Calculated properties

According to DD-r2SCANH with spin-orbit coupling, KBrCl2 (space group Pnma, orthorhombic) has a theoretical band gap of 5.04 eV.